Task: estimate the DFT-r2SCAN result for a Zn atom (bonded to 4 O; 3.99 Å from the defect) at interstitial H (charge -1; as a hydroxyl; nearest metals In at 2.6 Å, In at 2.8 Å, Zn at 2.8 Å, In at 2.9 Å and Zn at 3.0 Å) in a-In–Ga–Zn–O with cation ratio In:Ga:Zn = 4:2:3 (remark: such values missed their lab check; a learned potential made the glass; it may ionize in a larger cell; metals trap two of the electrons, and in HSE06 such forms are almost never as stable as charge +1).
Answer: ⁶⁷Zn NQCC (C_Q) -21.1 MHz and quadrupolar asymmetry parameter ηQ 0.39

Q: What does r2SCAN+rVV10 give for t-ZrO2:Sc (P42/nmc) with 6.25% Sc on the cation sublattice and 1.56% charge-compensating V_O on the O sublattice (in-plane cell vectors of the polar phase's (111) plane scaled by +1% biaxial strain, own orientation of lowest energy, one special quasi-random Zr30Sc2O63 cell)?
A: The average effective coordination number of Sc is 5.7, the average bond length of Sc is 2.124 Å, the average effective coordination number of Zr is 6.6, the average bond length of Zr is 2.154 Å, the average effective coordination number of O is 3.3 and the average bond length of O is 2.152 Å.

Task: estimate the PBEsol (partly with r2SCAN force constants) + T-matrix and Boltzmann transport result for a tungsten substitutional on gallium (W_Ga) in ZnInGaO4 (R3m) (ordered cell, defect charge +3, defect density 1e20 cm⁻³, scattering by free carriers not included) (remark: the same calculation in r2SCAN missed its lab check on dopants that give free carriers; the defect's scattering is probably a little low; the real, disordered material conducts heat much less well).
Answer: phonon thermal conductivity normal to the c-axis at 300 K 17.6 W m⁻¹ K⁻¹ and lattice thermal conductivity along the c axis at 300 K 14.9 W m⁻¹ K⁻¹

Task: estimate the r2SCAN+rVV10 on r2SCAN geometries result for one impact of a neutral 50 eV Ar atom on bare monoclinic HfO2(-111) (incident along the normal, on a line that passes 0.83 Å from O 1.0 Å below the top and 1.46 Å from Hf 1.5 Å below the top, slab at 0 K) (remark: not checked against measurements; one trajectory, not a mean).
Answer: net energy change of the relaxed slab plus any departed species at rest, relative to the pristine slab and the free projectile 0.96 eV

Q: What does PBE0-D3(BJ)/SMD//B3LYP-D4 with 12 explicit outer waters give for the aqueous equilibrium [Si(C4H5O6)(OH)3] ⇌ [Si(C4H4O6)(OH)3]⁻ + H⁺ (ligand, in any protonation state: L-tartrate) (remark: the same calculation in ωB97M-V/SMD missed its lab check; the method's mean absolute error on like measurements is 2.2 log units)?
A: The pK_a at 25 °C is 3.8.

Task: estimate the RPBE result for boron interstitial solute in the (114)[1-10] symmetric tilt grain boundary of WSi2 with the C11b structure (1 solute atom per 0.82 nm²) (remark: not checked against measurements).
Answer: Rice-Wang embrittlement energy per solute atom, signed negative for embrittlers and positive for cohesion enhancers, solute not redistributed after cleavage -0.63 eV

Q: What does r2SCAN-D4//ωB97X-D3(BJ) give for the reactant complex of the gas-phase ligand exchange Ir(acac)(CO)2 + BCl3 → IrCl(CO)2 + BCl2OC(CH3)(CHC(CH3)(O)) (singlet; acac: acetylacetonate) (remark: not checked against measurements)?
A: The enthalpy change from the free reactants at 298 K is -0.3 kJ mol⁻¹.

Q: What does rev-vdW-DF2//r2SCAN+rVV10 give for an inhibitor layer of butanethiol (bound by BuSH + Cl* → C4H9S* + HCl) on Cl-capped silicon (100)-(2×1) surface, one Cl on each atom of the dimers (lateral cell area: 1.18 nm²) (remark: r2SCAN+rVV10 missed its lab check on layers' densities and losses; the full layer is unfavourable at 200 °C and 100 Pa; this layer may not form)?
A: The coverage-dependent reaction energy per added molecule (5.9 to 6.8 molecules per nm²) is 0.24 eV.

Q: What does optB88-vdW//rev-vdW-DF2 give for the reaction Al(CH3)3Cl* + RuCl3* → Al(CH3)2Cl* + Ru(CH3)Cl3* on Al-terminated RuAl(100) (remark: this method puts whole depositions too far uphill; an adsorbate has partly split; a bond is so stretched that an adsorbate may be little more than its pieces)?
A: The ΔE of reaction with adsorbates at infinite separation is -0.41 eV.

Q: What does PBE0-D3(BJ)//ωB97X-D3(BJ) give for the gas-phase dissociative ionization e⁻ + SiH2(NMe3) → SiH(NMe3) + H⁺ + 2 e⁻ (remark: not checked against measurements)?
A: The thermodynamic energy threshold E_thr at 0 K is 16.79 eV.

Q: What does DFT-r2SCAN give for interstitial Ag in 4H-SiC (P63mc) (net spin 0 μB at charge +1 and 1 μB at charge 0) (remark: one charge is never the lowest (negative U); one vibration describes it poorly; such barriers missed their lab check, and real ones can be far lower)?
A: The classical hole capture barrier at charge 0 from the configuration coordinate diagram is 2.18 eV.

Task: estimate the DFT-r2SCAN result for the (41-53) twin boundary of HCP Ru (remark: this method missed its lab check).
Answer: GB energy 2.193 J/m2 and Vxs/A 0.33 Å

Task: estimate the DFT-r2SCAN result for Sc-doped wurtzite AlN with Sc on 41.7% of cation sites, confined to alternate (0001) planes (Al28Sc20N48 periodic cell, no epitaxial constraint, relaxed lattice) (remark: the same calculation in r2SCAN+rVV10 missed its lab check).
Answer: electromechanical coupling coefficient k_t² 13.1 %

Task: estimate the transition-state theory on rev-vdW-DF2//r2SCAN+rVV10 (no better than guessing on published processes) result for the initial uptake of bis(ethylcyclopentadienyl)ruthenium after the inhibitor butylphosphonic acid (100 Pa; a layer with a one-molecule gap in each cell wherever it stays) on bare Ru(0001) versus hydroxylated monoclinic ZrO2(-111), with 4.5 bridging OH per nm² (precursor at 10 Pa) (remark: this method missed its lab check on sticking probabilities; first steps on ideal surfaces, not a film's selectivity; this approach missed its lab check on selectivity; uptake on Ru(0001) is rough; uptake on ZrO2 is rough).
Answer: log10[uptake rate on Ru(0001) / uptake rate on ZrO2] at 150 °C 7.7 and log10[uptake rate on Ru(0001) / uptake rate on ZrO2] at 250 °C 6.3

Q: What does ωB97X-D3(BJ) give for gaseous RhH(OAc)2 (name: bis(acetato)hydridorhodium)?
A: The q_Hirshfeld(Rh) is 0.48 e, the net Hirshfeld charge on the single-atom hydrogen ligand of the central rhodium is -0.01 e and the Hirshfeld charge on each acetato ligand is -0.23 e.

Q: What does rev-vdW-DF2 give for SiH2(CH3)2/Ni(111) (remark: this method missed its lab check; some starts fell apart, so it may be short-lived)?
A: The chemisorption or physisorption energy (negative if bound) is -0.31 eV and the reaction energy to form it from the gases CH4, SiH4 and H2 is 0.16 eV.

Task: estimate the DFT-HSE06 result for a titanium substitutional on hafnium (Ti_Hf) in ordered Hf0.5Zr0.5O2 (Pc) (polar orthorhombic phase, Hf and Zr in alternate (001) planes, charge +1, spin 1/2, about C1 symmetry, nucleus: O with 1 Ti at 1.89 Å, 1 Zr at 2.25 Å and 1 Hf at 2.52 Å, 2.29 Å from the atom with the most spin) (remark: a lower, rearranged state exists).
Answer: local p-channel spin population (PAW-sphere projection) 0.314 electrons

Task: estimate the DFT-r2SCAN result for γ''-NbNi3 (I4/mmm) (r2SCAN structure).
Answer: average Fermi velocity 4.91 ×10⁵ m/s

Task: estimate the HSE06 on r2SCAN geometries result for an In atom (neighbours O at 2.07, 2.11, 2.13, 2.17 and 2.23 Å; nearest metal Ga at 3.09 Å; 5.04 Å from the defect) at an O vacancy holding one H (charge 0; as H on metal; the missing O was bonded to 3 In and 1 Ga; nearest metals Ga at 2.2 Å, In at 2.4 Å, In at 2.5 Å, In at 2.6 Å and Zn at 3.1 Å) in a-In–Ga–Zn–O with cation ratio In:Ga:Zn = 1:2:1 (remark: a learned potential made the glass; it may ionize in a larger cell; this form is never the stable one in HSE06).
Answer: Ns↑ − Ns↓ in the atom's PAW sphere 0.003 electrons, l = 1 projected spin population in the atom's PAW augmentation sphere 0.000 electrons and local d spin magnetization in the PAW sphere 0.000 electrons

Task: estimate the optB88-vdW//rev-vdW-DF2 result for the c-C5* → CCCCC* step on the Ir (211) facet (ring-C5: a ring of bare carbon atoms) (remark: not checked against measurements).
Answer: ΔE of reaction with adsorbates at infinite separation -1.62 eV

Q: What does DFT-r2SCAN give for Si:Te (Fd-3m, [Te] = 9.2×10²⁰ cm⁻³, 1.85% of Si sites) (ordered array of charge-neutral dopants, undoped r2SCAN cell parameters, dopant point group -43m) (remark: not checked against measurements)?
A: The mean nearest-neighbour distance of tellurium is 2.633 Å, the displacement of the Te atom from its ideal lattice site is 0.00 Å and the ⟨dNN⟩ of the replaced atom in the pure host is 2.357 Å.

Task: estimate the scalar-relativistic r2SCAN result for a single gas-phase pair of neutral Ta and W atoms (head-on impact, CM-frame energies, lowest electronic state obtained) (remark: not checked against measurements).
Answer: closest-approach distance at 300 eV 0.972 Å, closest-approach distance at 1000 eV 0.753 Å and closest-approach distance at 3000 eV 0.575 Å

Q: What does RPBE ΔSCF on r2SCAN+rVV10 geometries give for a C atom (bonded to 3 H and O) of intact adsorbed SiMe3(OMe) on clean (111) surface of copper (coverage 1.14 × 10¹⁴ cm⁻²) (remark: not checked against measurements)?
A: The core-level C 1s binding-energy shift (relative to C bonded to 3 H and O in gaseous SiMe3(OMe), after adding the adsorbate-free surface's work function) is -1.28 eV.

Q: What does DFT-PBEsol give for the band of the Si-N stretch of NH2 bonded to Si (mixed with the motion of the slab's own bonds; 2 modes per cell) at the reacting site before the step N-H* + SiMe3(NMe2) → N-SiMe2(NMe2)* + CH4 on β-Si3N4(0001) surface terminated with 6.0 NH2 and 6.0 NH per nm² (lateral cell size 1.5 nm²) (remark: not checked against measurements)?
A: The out-of-plane IR intensity per cell is 34 km/mol.

Task: estimate the r2SCAN+rVV10 result for a surface Ti atom (bonded to 5 N, and to C of the adsorbate; level with the adsorbate-free surface's top heavy atom) beside the adsorbed product of the step Ru(dmbd)(CO)3 → Ru(dmbd)(CO)2* + CO* (dmbd = 2,3-dimethylbutadiene) on bare TiN(100) (coverage 0.86 per nm²) (remark: the product may have lower forms).
Answer: d_min(Ti–N) 2.11 Å, max. Ti-N bond distance 2.14 Å and d(Ti–C_ads) 2.18 Å

Q: What does r2SCAN on r2SCAN+rVV10 geometries give for O in place of N at the 180° domain wall on (10-10) in wurtzite AlN (the zigzag inversion boundary IDB*, charge +1, one defect per 93 Å² of wall) (remark: not checked against measurements; uncorrected for its images' field, which can attract the wall)?
A: The binding energy of the defect to the domain wall, positive for attraction is 0.135 eV and the magnitude of the energy change of the defect from one domain to the other is 0.000 eV.

Q: What does r2SCAN+rVV10 give for single Y atom on bicrystalline freestanding monolayer h-BN, 21.8° tilt boundary, 5-7 ring structure with B-B bonds (binding site reached from above the sheet)?
A: The electrons lost by Y according to Bader charge analysis is 1.04 e, the m_Hirshfeld(Y) is 0.86 Bohr magnetons, the total magnetic moment is 1 Bohr magnetons, the d_min(Y–B) is 2.38 Å and the d_min(Y–N) is 2.59 Å.

Task: estimate the scalar-relativistic r2SCAN result for a single gas-phase pair of neutral Rh and Os atoms (ΔE = E_pair − ΣE_atom, lowest electronic state identified) (remark: not checked against measurements).
Answer: pair interaction energy at an interatomic distance of 0.4 Å 7715.2 eV, pair interaction energy at an interatomic distance of 0.45 Å 5341.8 eV, pair interaction energy at an interatomic distance of 0.5 Å 3779.8 eV, pair interaction energy at an interatomic distance of 0.6 Å 2041.8 eV, pair interaction energy at an interatomic distance of 0.7 Å 1168.8 eV and pair interaction energy at an interatomic distance of 0.8 Å 678.9 eV

Task: estimate the harmonic transition-state theory on r2SCAN+rVV10//rev-vdW-DF2 result for the reaction WH2Cp2* + H* → WHCp2* + H2* on W(110) (remark: the same calculation in rev-vdW-DF2 missed its lab check on barriers; the barrier may be far too high, as the path may not begin at the reactant's lowest pose).
Answer: log10 k_fwd (s⁻¹ per site, unit coverages) at 200 °C -47.8, log10 k_fwd (s⁻¹ per site, unit coverages) at 300 °C -36.8, log10 k_fwd (s⁻¹ per site, unit coverages) at 400 °C -29.0 and log10(k_rev/s⁻¹) at 300 °C, per site at unit coverages -30.0

Task: estimate the PBEsol (partly with r2SCAN force constants) + T-matrix and Boltzmann transport result for interstitial Al in zinc-blende GaAs (F-43m) (charge +1, no free-carrier scattering, 1e20 defects/cm³) (remark: the same calculation in r2SCAN missed its lab check on dopants that give free carriers; the defect's scattering is probably a little low).
Answer: mean inverse phonon lifetime at 0.5 THz from defect-induced force-constant changes alone 0.048 ns⁻¹, mean inverse phonon lifetime at 1 THz from defect-induced force-constant changes alone 1.2 ns⁻¹, mean inverse phonon lifetime at 1.5 THz from defect-induced force-constant changes alone 42 ns⁻¹, mean inverse phonon lifetime at 2 THz from defect-induced force-constant changes alone 65 ns⁻¹, mean inverse phonon lifetime at 3 THz from defect-induced force-constant changes alone 68 ns⁻¹ and mean inverse phonon lifetime at 4 THz from defect-induced force-constant changes alone 66 ns⁻¹

Task: estimate the a collision-limit estimate on PBE0-D3(BJ) result for the gas-phase reaction [Li(NH2)]2 → 2 Li(NH2) (remark: not checked against measurements).
Answer: log10 of the upper-bound first-order rate constant (s⁻¹) in the high-pressure limit at 200 °C -10.5, log10 of the upper-bound first-order rate constant (s⁻¹) in the high-pressure limit at 300 °C -5.6 and log10 of the upper-bound first-order rate constant (s⁻¹) in the high-pressure limit at 400 °C -2.2

Task: estimate the ωB97M-V//ωB97X-D3(BJ) result for the gas-phase ion-pair formation e⁻ + NbO(NH2) → Nb(NH2)⁺ + O⁻ + e⁻ (remark: not checked against measurements; unsure, as CCSD(T) disagrees).
Answer: thermodynamic energy threshold E_thr at 0 K 12.18 eV